Computed values

formula & case & theory & remark & enthalpy of mixing from the two-dimensional end members InSb$_3$Se$_3$Te$_3$ and InSb$_3$Se$_3$S$_3$ of the same structure type [meV atom⁻¹] \\
\hline
In$_2$Sb$_6$Se$_6$Te$_5$S & free-standing 2D crystal & LAK & doubtful: it includes the strain energy of another functional's geometry & 20.20 \\
In$_2$Sb$_6$Se$_6$TeS$_5$ & free-standing 2D crystal & LAK & doubtful: it includes the strain energy of another functional's geometry & 14.11 \\